Computed values

fourth intermediate in the aqueous cleavage of the Si-N bond of Si(NH2)3-NH2 (a cluster model of silicon nitride) by HF with acetic acid, 3 further explicit waters, etchant at 1 mol/L, its parts already together, associative path; at this point: adduct by B3LYP-D4/C-PCM => Si–N distance to the leaving group 1.978 Å
[110] asymmetric tilt GB, 78.6°, (0 0 1)/(-7 7 2), in fcc Cu by RPBE (remark: not checked against measurements; a lower structure may exist; may depend on the cell's size) => grain boundary formation energy 0.55 J/m^2
*Al(CH3)3F + *IrF5 → *Al(CH3)2F + *Ir(CH3)F5 on the mixed Al/Ir-terminated IrAl(110) surface by optB88-vdW//rev-vdW-DF2 (remark: this method puts whole depositions too far uphill) => reaction energy E_rxn, non-interacting separate adsorbates 0.73 eV
hydroxylated m-ZrO2(-111) with 4.5 bridging OH/nm², reaction Ru(tmm)(CO)3 → Ru(tmm)(CO)2* + CO (Ru(tmm)(CO)3 = tricarbonyl(trimethylenemethane)ruthenium) at a full inhibitor layer of acetylacetone (enol) (bound by Hacac + OH* → C5H7O2* + H2O; 3.0 per nm²), 1.33 nm² cell by optB88-vdW//r2SCAN+rVV10 (remark: not checked against measurements; from a constrained structure, not a true saddle) => transition-state energy relative to the separated reactants 3.37 eV, reaction barrier from the adsorbed state 3.99 eV, shift of the transition-state energy by the inhibitor, inhibited less uninhibited surface, each at its best site 2.73 eV